ωB97M-V/SMD//B3LYP-D4 run on HF-assisted B–F bond hydrolysis in aqueous [B(OH)F₂-F]⁻, 3 further explicit waters, etchant at 1 mol/L, dissociative path (remark: this method missed its lab check) finished: electronic energy of the reactant complex relative to the separated reactants = -35.0 kJ/mol, electronic energy of the first transition state relative to the separated reactants (B-F breaks and H transfer) = 23.3 kJ/mol, electronic energy of the intermediate relative to the separated reactants (with the bond broken and nothing in its place) = 24.9 kJ/mol, electronic energy of the product complex relative to the separated reactants = -8.5 kJ/mol
optB88-vdW//r2SCAN+rVV10 run on native oxide of tungsten, modeled as amorphous WO₃ with 4.1 OH per nm², reaction O-H* + HfCl4 → O-HfCl3* + HCl at a full inhibitor layer of (dimethylamino)trimethylsilane (bound by SiMe3(NMe2) + H* → SiC3H9* + C2H7N; 2.7 per nm²), 1.46 nm² cell (remark: not checked against measurements; one patch of a glass that a learned potential made) finished: reaction energy (from the separated reactants to the separated products) = 1.12 eV
r2SCAN+rVV10 run on Ti-doped monoclinic ZrO₂ (P21/c) with 6.25% of cation sites substituted, clamped to the polar phase's (001) plane at 0% biaxial strain, in its own lowest orientation, one quasi-random Zr30Ti2O64 cell (remark: not checked against measurements) finished: mean static permittivity (at fixed strain) = 21.2, static permittivity normal to the film (at fixed strain, with its long axis along the film's normal and its twofold axis in the film's plane) = 17.2, mean optical permittivity = 5.03, lowest principal static permittivity (at fixed strain) = 16.8, middle principal static permittivity (at fixed strain) = 23.1, highest principal static permittivity (at fixed strain) = 23.9
DD-RSH-CAM run on HfO₂ (space group Pca2₁, No. 29), Mo at the Hf position (Mo_Hf) finished: distance from the Mo atom to its nearest neighbour, O (charge -1) = 2.05 Å, displacement of the Mo atom from the lattice site (charge -1) = 0.24 Å, distance from the Mo atom to its nearest neighbour, O (charge -2) = 2.08 Å, displacement of the Mo atom from the lattice site (charge -2) = 0.44 Å, distance from the Mo atom to its nearest neighbour, O (charge -3) = 2.08 Å, displacement of the Mo atom from the lattice site (charge -3) = 0.61 Å